Calculated properties

We ran r²SCAN on AgNi2S4 (No. 227) and found that its ΔEf is -0.32 eV/atom.
When Sr2RhBiN (P4/mmm) is calculated with r2SCAN+rVV10, the ΔEf is -0.75 eV/atom.
We ran r²SCAN on Y4AlGe4 (C2/m) and found that its ΔEf is -0.89 eV/atom.
When NiV (No. 51) is calculated with r²SCAN, the ΔEf is -0.20 eV/atom.
We ran r²SCAN on LaMn4Si2 (Cmmm) and found that its ΔEf is -0.41 eV/atom.
When Ba2Ag2Al (C2/c) is calculated with r²SCAN, the ΔEf is -0.25 eV/atom.
When AmC2LiN4 (No. 11) is calculated with r²SCAN, the ΔEf is -0.68 eV/atom.
We ran r²SCAN on MnNi4V (No. 12) and found that its ΔEf is -0.16 eV/atom.